crystal, space group, case, method, remark, result
monoclinic Sr₂Au₂TiSe₅, No. 12, -, DFT (r2SCAN), -, "density 6.992 g/cm³; nearest-neighbor distance averaged over all atoms 2.701 Å; lattice parameter a 12.31 Å; b-axis length 3.995 Å; c-axis lattice parameter 10.89 Å; ∠(a, c) of the conventional cell 116.1 degrees"
Pb2Te5, C2/m, -, DFT (r2SCAN), -, "density 6.511 g/cm³; nearest-neighbor distance averaged over all atoms 2.911 Å; lattice parameter a 14.83 Å; b-axis length 4.397 Å; c-axis lattice parameter 9.914 Å; ∠(a, c) of the conventional cell 123.9 degrees"
tetragonal MgCd₂ZnTe₄, No. 111, -, DFT (PBEsol), -, density 5.292 g/cm³; nearest-neighbor distance averaged over all atoms 2.705 Å; lattice parameter a 6.387 Å; c-axis lattice parameter 6.345 Å; avg. NN distance at the Te site (4 neighbors) 2.761 Å
trigonal Li₉Mg₂CdO₃, No. 164, -, DFT (r2SCAN), -, density 2.215 g/cm³; nearest-neighbor distance averaged over all atoms 2.199 Å
rhombohedral Sr₂CaB₆O₁₂, No. 148, -, hybrid DFT (HSE06), -, density 3.132 g/cm³; nearest-neighbor distance averaged over all atoms 1.517 Å; lattice parameter a 6.984 Å; c-axis lattice parameter 17.78 Å; avg. NN distance at the Sr site (9 neighbors) 2.749 Å
cubic LiMgPtPb, No. 216, -, DFT (r2SCAN), -, density 10.07 g/cm³; nearest-neighbor distance averaged over all atoms 2.853 Å; lattice parameter a 6.589 Å; avg. NN distance at the Pb site (8 neighbors) 2.853 Å
orthorhombic Cs₃NbSe₂Te₂, No. 42, -, hybrid DFT (HSE06), -, density 4.061 g/cm³; nearest-neighbor distance averaged over all atoms 2.916 Å; lattice parameter a 11.44 Å; b-axis length 13.88 Å; c-axis lattice parameter 9.319 Å; avg. NN distance at the Cs site (6 neighbors) 3.848 Å
Li2GaMnSe4, P2/m, spins alternating (010) planes, DFT (PBEsol), -, density 5.115 g/cm³; nearest-neighbor distance averaged over all atoms 2.580 Å
trigonal As₂PTe₃, No. 164, -, r2SCAN+rVV10, -, density 6.086 g/cm³; nearest-neighbor distance averaged over all atoms 2.786 Å; lattice parameter a 3.971 Å; c-axis lattice parameter 22.52 Å; avg. NN distance at the P site (3 neighbors) 2.505 Å
PdCoNi2B4, Pm, -, DFT (PBEsol), -, "density 8.057 g/cm³; nearest-neighbor distance averaged over all atoms 1.954 Å; lattice parameter a 3.971 Å; b-axis length 3.001 Å; c-axis lattice parameter 5.639 Å; ∠(a, c) of the conventional cell 91.09 degrees"
Mo2InC, R3m, -, DFT (r2SCAN), -, density 9.072 g/cm³; nearest-neighbor distance averaged over all atoms 2.331 Å; lattice parameter a 3.095 Å; c-axis lattice parameter 21.09 Å; avg. NN distance at the In site (13 neighbors) 3.070 Å
HfVO4, P4/nmm, -, DFT (r2SCAN), -, density 8.327 g/cm³; nearest-neighbor distance averaged over all atoms 2.108 Å; lattice parameter a 3.464 Å; c-axis lattice parameter 9.753 Å; avg. NN distance at the V site (8 neighbors) 2.089 Å
cubic ZrPdCuIn, No. 215, -, DFT (r2SCAN), -, density 9.126 g/cm³; nearest-neighbor distance averaged over all atoms 2.784 Å; lattice parameter a 6.492 Å
hexagonal ZrPdGe, No. 186, -, DFT (r2SCAN), -, density 8.427 g/cm³; nearest-neighbor distance averaged over all atoms 2.625 Å; lattice parameter a 4.288 Å; c-axis lattice parameter 6.690 Å; minimum distance from Pd to any other atom 2.564 Å
monoclinic MnHgF₂, No. 12, -, DFT (PBEsol), -, "density 6.515 g/cm³; nearest-neighbor distance averaged over all atoms 2.424 Å; lattice parameter a 15.88 Å; b-axis length 3.300 Å; c-axis lattice parameter 5.764 Å; ∠(a, c) of the conventional cell 97.92 degrees"
rhombohedral PbZn₆Te₇, No. 160, -, DFT (r2SCAN), -, density 5.771 g/cm³; nearest-neighbor distance averaged over all atoms 2.680 Å; lattice parameter a 4.349 Å; c-axis lattice parameter 78.67 Å; avg. NN distance at the Pb site (4 neighbors) 3.126 Å
tetragonal Co₂PdMn₄, No. 107, -, DFT (PBEsol), not the ground state; doubtful, density 9.616 g/cm³; nearest-neighbor distance averaged over all atoms 2.428 Å; lattice parameter a 2.501 Å; c-axis lattice parameter 24.52 Å; avg. NN distance at the Mn site (12 neighbors) 2.473 Å
tetragonal Ta₂P, No. 140, -, DFT (r2SCAN), -, density 14.09 g/cm³; nearest-neighbor distance averaged over all atoms 2.577 Å; lattice parameter a 5.975 Å; c-axis lattice parameter 5.190 Å; avg. NN distance at the P site (10 neighbors) 2.581 Å
monoclinic In₂SnS, No. 8, -, DFT (r2SCAN), -, density 4.921 g/cm³; nearest-neighbor distance averaged over all atoms 2.695 Å
cubic Mn₃FeRu₁₂, No. 229, -, DFT (PBEsol), -, density 11.59 g/cm³; nearest-neighbor distance averaged over all atoms 2.625 Å; lattice parameter a 7.434 Å; avg. NN distance at the Ru site (12 neighbors) 2.628 Å
tetragonal Ir₃Pt₅, No. 123, -, DFT (r2SCAN), -, density 21.55 g/cm³; nearest-neighbor distance averaged over all atoms 2.741 Å; lattice parameter a 2.770 Å; c-axis lattice parameter 15.58 Å; avg. NN distance at the Pt site (12 neighbors) 2.773 Å
CrRh3, Pm-3m, -1% biaxial strain in the (001) plane, DFT (PBEsol), -, density 11.60 g/cm³; nearest-neighbor distance averaged over all atoms 2.617 Å; shortest bond length from Rh to its first coordination sphere 2.617 Å; d_max from Rh to its first coordination shell 2.642 Å; εzz (z normal to the (001) plane) 0.852 %
tetragonal Y₂Pt₄ZnPb₃, No. 115, -, DFT (r2SCAN), -, density 12.57 g/cm³; nearest-neighbor distance averaged over all atoms 2.792 Å; lattice parameter a 4.146 Å; c-axis lattice parameter 12.64 Å; mean radius of the first coordination shell around the lead site 2.784 Å
BaRu2BiP, I4mm, -, DFT (r2SCAN), -, density 8.277 g/cm³; nearest-neighbor distance averaged over all atoms 2.610 Å; lattice parameter a 4.158 Å; c-axis lattice parameter 13.45 Å; avg. NN distance at the Bi site (4 neighbors) 2.680 Å